[r2SCAN+rVV10] Cs3Pr2TbTe6 in C2/m, #12: electron effective mass me* along the b direction = 0.42 mₑ, conduction-band effective mass along a = 0.42 mₑ, electron effective mass perpendicular to the ab plane = 0.64 mₑ
[r2SCAN+rVV10] C10H11BrClNO3 in P21: electron effective mass me* along the b direction = 2.9 mₑ, c-axis electron effective mass = 9.1 mₑ
[r2SCAN+U] Cl6CoMnNa in C2/c, #15: electron effective mass me* along the b direction = 3.2 mₑ, me* at 11° from [101] = 28 mₑ
[r2SCAN] Tm3CuO6 in P-1: effective electron mass along a direction 11° from [010] = 1.1 mₑ, electron effective mass along a direction 17° from [001] = 3.0 mₑ, CB effective mass me* at 16° from the a* direction = 6.6 mₑ
[r2SCAN+rVV10] CuSbSe3Sn in P2_1/m, #11: effective electron mass at 20° to the a direction = 0.15 mₑ, electron effective mass me* along the b direction = 0.31 mₑ, electron effective mass at 20° from c* = 0.58 mₑ
[r2SCAN] TaNbO4 in C2/m: electron effective mass me* along the b direction = 0.92 mₑ, [10−1]-direction electron mass = 1.1 mₑ, electron effective mass at 22° from c* = 3.6 mₑ
[r2SCAN+rVV10] C12H7N3OS in Cc, #9: c-axis electron effective mass = 1.6 mₑ, electron effective mass me* along the b direction = 16 mₑ
[r2SCAN] H2K3NO3Ti in P-1, #2: me* at 17° from [1−10] = 0.53 mₑ, me* at 7° from [110] = 0.57 mₑ, electron effective mass at 16° from c* = 0.61 mₑ